Simulation summary

Formula; Space group; System; Method; Result
Fe8Pt; I4/mmm; (100) surface, 8.6 Å film; DFT-PBEsol; "mean NN distance 2.409 angstrom; vertical distance between the film's topmost and bottommost nuclei 7.079 angstrom; closest atom–atom distance 2.354 angstrom"
Mo3 S6 Se4 W2; Cm, no. 8; two-dimensional crystal, 1 layer; r2SCAN+D3(BJ); "mean NN distance 2.432 angstrom; thickness excluding van der Waals radii 3.475 angstrom; unit-cell edge length a 3.224 angstrom; cell length b 27.88 angstrom"
Ga2 Hf1 Zr1 (110) surface; I4₁md, no. 109; 5.4 Å film; DFT-PBEsol; "mean NN distance 2.613 angstrom; vertical distance between the film's topmost and bottommost nuclei 3.636 angstrom; closest atom–atom distance 2.459 angstrom"
Zr2PdAl; -; (110) film, about 11 Å thick, with In for the outermost Al; DFT-PBEsol; "mean NN distance 2.844 angstrom; thickness excluding van der Waals radii 8.926 angstrom; separation between a replacement atom and the closest atom in the rest of the thin film 3.079 angstrom"
Li3 O4 U1 (100) surface; I4/mmm, no. 139; 4.4 Å film; DFT-PBEsol; "mean NN distance 2.012 angstrom; vertical distance between the film's topmost and bottommost nuclei 2.540 angstrom; closest atom–atom distance 1.965 angstrom"
Fe1 Ni1 Pd1 Pt1 (112̄0) surface; R3m, no. 160; 6.7 Å film; DFT-PBEsol; "mean NN distance 2.507 angstrom; vertical distance between the film's topmost and bottommost nuclei 5.334 angstrom; closest atom–atom distance 2.376 angstrom"
S4 Se2 Sn1 W2; Cm, no. 8; two-dimensional crystal, 2 layers; r2SCAN+D3(BJ); "mean NN distance 2.462 angstrom; thickness excluding van der Waals radii 9.675 angstrom; average spacing between neighboring layers 6.249 angstrom"
Pt2PdTe6; P-31m; (10-10) surface, 12.1 Å film; DFT-r2SCAN; "mean NN distance 2.633 angstrom; vertical distance between the film's topmost and bottommost nuclei 10.31 angstrom; closest atom–atom distance 2.593 angstrom"